Computed values

HSE06 run on rutile TiO2, chromium-on-titanium substitution, charge 0, spin 1, about C2 symmetry, nucleus: Ti with 6 O at 1.90 to 2.01 Å, 2.93 Å from the atom with the most spin, mean of 2 alike (remark: not checked against measurements) finished: ⁴⁷Ti QCC = -20.6 MHz, quadrupolar asymmetry parameter ηQ = 0.11
DD-PBE0 on HSE06 geometries run on monoclinic HfO2 (P21/c), Ti on Hf's site next to interstitial F, charge -2, spin 1/2, about C1 symmetry, nucleus: Ti with 7 O at 1.97 to 2.39 Å, part of the defect and with the most spin (remark: not checked against measurements) finished: ⁴⁷Ti QCC = 40.9 MHz